First-principles data

formula  symmetry  theory  result
SrNi<sub>4</sub>Si<sub>4</sub>  P4<sub>2</sub>/nmc  r2SCAN  field gradient Vzz (Sr) -0.36 ×10²¹ V/m²; field gradient's asymmetry (Sr) 0.00; quadrupole coupling size (Sr) 2.64 MHz; highest NQR line (Sr) 0.440 MHz; field gradient Vzz (Ni) 1.36 ×10²¹ V/m²; field gradient's asymmetry (Ni) 0.05
Rb<sub>2</sub>Ca(SeO<sub>3</sub>)<sub>2</sub>  R-3m  r2SCAN+rVV10  energy of formation -1.79 eV/atom
YCoSn<sub>2</sub>  P-1  r2SCAN  electrons per atom (filled shells, Sn 5p) 2.9; band centre from the Fermi level (filled shells, Sn 5p) -3.06 eV
C<sub>30</sub>H<sub>24</sub>N<sub>6</sub>  P-1  r2SCAN+rVV10  hole mass (at 20° from b) 5.4 m_e; hole mass (at 13° from the normal to the ab plane) 7.8 m_e; hole mass (at 13° from a) 15 m_e
Rb2GdDyO4  P-3m1  r2SCAN  net moment without the 4f moments of Dy 0.00 μB per formula unit
K2MnBr4  P21/m  r2SCAN+U+rVV10 shifted to the HSE06 gap  refractive index at 589 nm (along b) 1.73; refractive index at 589 nm (at 25° from a) 1.74; refractive index at 589 nm (at 43° from c) 1.74
Ba<sub>3</sub>MgTaNbO<sub>9</sub>  P3m1  r2SCAN  shear modulus 88.6 GPa; Young's modulus 221 GPa; Poisson ratio 0.24; density 6.89 g/cm³; hydrostatic bulk modulus 144 GPa; universal anisotropy index 0.15
La6ScTe8  R-3  r2SCAN+rVV10  states at the Fermi level 0.40 per eV per atom
VNiRuAl  F-43m  r2SCAN  colour CIELAB (L*) 76; colour CIELAB (a*) 3; colour CIELAB (b*) -3; colour CIELAB (C*) 4
BiAuO2  R-3m  r2SCAN  distance to the next valence band 0.59 eV
Ni<sub>4</sub>Cu<sub>5</sub>  I4/mmm  r2SCAN  interband ε2 (0.5 eV) 53; interband ε2 (0.75 eV) 30; interband ε2 (1 eV) 30; interband ε2 (1.25 eV) 32; interband ε2 (1.5 eV) 24; interband ε2 (2 eV) 16
Hf2PdSi2  P4/mbm  r2SCAN  energy of formation -0.88 eV/atom